Simulation summary

InGaZnO4 in a low-density amorphous state at 4.75 g/cm³, O atom (bonded to 2 Ga and 1 Zn; 3.02 Å from the defect) at an O vacancy holding two H (charge +2; as one H on metal and a hydroxyl; the missing O was bonded to 2 In and 1 Ga; nearest metals Ga at 1.7 Å, In at 2.0 Å, In at 2.4 Å, Ga at 3.3 Å and Zn at 3.8 Å) by r²SCAN (remark: not checked against measurements; a learned potential made the glass; without the cell's charged background, about 0.2 eV higher per unit of positive charge; with the core hole its sign may differ) → O 1s BE shift (initial state only) vs. mean O BE of the defect-free film 0.08 eV, initial-state ΔBE(O 1s) vs. the same atom without the defect 0.14 eV